First-principles data

SOGGA11 predicts that LiSrAs (P63/mmc) has an extinction coefficient at 193 nm of 1.984.

vdW-DF2 gives Li2TiF6 (Fm-3m) an extinction coefficient at 193 nm of 0.564.

DFT (PBEsol) predicts that YAsO2F2 (P-4m2) has an extinction coefficient at 193 nm of 1.181.

r2SCAN+D3(BJ) gives Na2PbOTe (P4/mmm) (constrained to the Na2CdOTe lattice) (remark: doubtful) an extinction coefficient at 193 nm of 1.693.